Simulation summary

silver metagermanate (Pmmn, no. 59), (100)-oriented surface, t_film = 7.6 Å
functional: r2SCAN
specific surface energy: 0.74 J m-2

ordered InP₀.₈Sb₀.₂ (R3m, no. 160), (11-20)-oriented surface, t_film = 4.2 Å
functional: vdW-DF-cx
remark: doubtful: it includes the strain energy of another functional's geometry
specific surface energy: 0.58 J m-2

Sb4Se3Te3 (C2/m), (010) surface, 6.2 Å film
functional: PBE
specific surface energy: 0.33 J m-2

aluminum nitride, (10-10)-oriented surface, t_film = 10.8 Å
functional: SevenNet-0 (machine-learned potential)
specific surface energy: 2.08 J m-2

MnP-type nickel monosilicide, (001)-oriented surface, t_film = 5.5 Å
functional: PBE
remark: doubtful: it includes the strain energy of another functional's geometry
specific surface energy: 1.88 J m-2

Na₂Zn (I4/mcm, no. 140), (101)-oriented surface, t_film = 6.7 Å
functional: r2SCAN
remark: doubtful: it includes the strain energy of another functional's geometry
specific surface energy: 0.32 J m-2

TaNO (C2/m), (001) surface, 19.2 Å film
functional: rev-vdW-DF2
remark: doubtful: it includes the strain energy of another functional's geometry
specific surface energy: 1.41 J m-2

marcasite-type ruthenium diantimonide, (100)-oriented surface, t_film = 9.0 Å
functional: revTPSS
remark: doubtful: it includes the strain energy of another functional's geometry
specific surface energy: 1.90 J m-2